Calculated properties

MACE-MPA-0 (machine-learned potential) predicts that TiPt5P (P4/mmm) (+1.5% shear strain between [110] and [001]) (remark: without LO-TO splitting) has a maximum zone-center phonon frequency (no LO-TO splitting) of 317 1/cm.
PBEsol predicts that Ca2O2Cl3 (#12) ([100] axis strained uniaxially by -3%) has a volume per atom of 21.3 Å³/atom.
r²SCAN+SOC predicts that V2TaNbC4 (Pmmm) has an average DOS within approximately ±0.2 eV of the Fermi level of 0.495 states/eV per atom.
PBEsol+DMFT predicts that Ta4Mo (R-3m) has a maximum PM-phase persistent d-shell moment of 0.075 μB, a largest instantaneous d-shell moment m_inst of 1.718 μB and a quasiparticle mass enhancement 1/Z of 1.014.
r2SCAN predicts that WRu2Cu (#123) has an E_form of 0.24 eV/atom.
HSE06 gives Be2Zn3CdSe2Te4 (C2) (-1% uniaxial strain along [100]) a cell parameter a of 5.808 Å, a length of lattice vector b of 17.93 Å, a length of lattice vector c of 5.887 Å, a D_calc of 5.390 g/cc, an average nearest-neighbor distance ⟨dNN⟩ of 2.498 Å and a minimum first-shell coordination distance d_min of Be of 2.349 Å.
optB88-vdW gives Hf3S2Se3Te (#156) a theoretical electronic band gap of 0.00 eV.
LDA gives MgCdS2 (#160) a volume per atom of 23.0 Å³/atom.